amorphous indium gallium oxide with an atomic In:Ga ratio of 2:1, In atom (bonded to 6 O at 2.14 to 2.32 Å), undefected host, quenched structure no. 5 by LAK on r2SCAN geometries (remark: such values missed their lab check, which had only other elements; a learned potential made the glass; the sign means little, as η is near 1) => quadrupole coupling C_Q of ¹¹⁵In 84 MHz